Calculated properties

## BaC2O2N2 [R-3c]
DFT (r2SCAN) results
incompressibility: 50 GPa